Calculated properties

Co on Y's site in cubic Y2O3 (Ia-3) (in its lowest form at each charge) was studied in DD-r²SCAN (remark: not checked against measurements), where its relaxation volume (charge state -1, electron reservoir at the VBM) equals -5.8 Å^3 and its defect relaxation volume in charge state -1 at EF = E_CBM equals -10.5 Å^3.

Within r²SCAN, the V_Al-H_i associate in zinc-blende AlAs (No. 216) (minimum-energy configuration at every charge state) (remark: the spin is unsure; not checked against measurements) is found to have a relaxation volume ΔV_rel of the 0 charge state of -1.3 Å^3, a biaxial strain coefficient of the formation energy, (001) plane, tensile strain positive, charge state q = 0 of 6 meV/%, a lowest slope of formation energy vs. tensile strain among defect orientations, uniaxial stress along [110], charge 0 of -12 meV/% and a rate of change of the formation energy with uniaxial-stress tensile strain along [110], q = 0, highest value over orientations of 18 meV/%.

The W_Hf-Y_Hf associate in baddeleyite-type HfO2 (minimum-energy configuration at every charge state) was studied in r²SCAN (remark: not checked against measurements), where its relaxation volume ΔV_rel of the 0 charge state equals 2.6 Å^3.

Within DD-r²SCAN, the C_O-Ta_Hf associate in HfZrO4 (No. 7) (alloy with ordered site occupancies, energetically preferred defect structure taken separately for each charge) (remark: not checked against measurements) is found to have a relaxation volume (charge state -3, electron reservoir at the VBM) of 10.4 Å^3, a defect relaxation volume in charge state -3 at EF = E_CBM of 3.9 Å^3, a change in formation energy per unit tensile biaxial strain in the (001) plane for charge state -3 with the Fermi level at the valence band maximum of -128 meV/% and a ∂E_form/∂ε for [100] uniaxial loading with free lateral relaxation, tensile strain positive, charge -3, Fermi energy at the VBM of 11 meV/%.

Within HSE06, a Ni_i center in theta-Al2O3 (in the lowest-energy configuration along its migration path) (remark: not checked against measurements) is found to have a relaxation volume ΔV_rel of the 0 charge state of 11.8 Å^3.

Within r²SCAN, the N_C-V_Si associate in 3C-SiC (minimum-energy configuration at every charge state) (remark: the spin is unsure; not checked against measurements) is found to have a relaxation volume ΔV_rel of the 0 charge state of 0.5 Å^3, a biaxial strain coefficient of the defect formation energy ((001) plane, tensile positive), lowest value over all orientations, charge state 0 of -25 meV/%, a maximum dE_f/dε over defect orientations for biaxial tensile strain in the (001) plane, charge state 0 of -2 meV/%, a lowest slope of formation energy vs. tensile strain among defect orientations, uniaxial stress along [110], charge 0 of -35 meV/% and a rate of change of the formation energy with uniaxial-stress tensile strain along [110], q = 0, highest value over orientations of 31 meV/%.

Within HSE06, the Ta_Zr-Y_Zr associate in monoclinic ZrO2 (minimum-energy configuration at every charge state) (remark: not checked against measurements) is found to have a relaxation volume ΔV_rel of the 0 charge state of 2.5 Å^3, a biaxial strain coefficient of the formation energy, (001) plane, tensile strain positive, charge state q = 0 of -31 meV/% and a slope of defect formation energy vs. axial tensile strain, uniaxial stress in the [100] direction, q = 0 of -15 meV/%.

The Be_Ga-Mg_Ga associate in β-Ga2O3 (minimum-energy configuration at every charge state) was studied in DD-r²SCAN (remark: not checked against measurements), where its relaxation volume (charge state -1, electron reservoir at the VBM) equals -2.7 Å^3 and its defect relaxation volume in charge state -1 at EF = E_CBM equals -9.9 Å^3.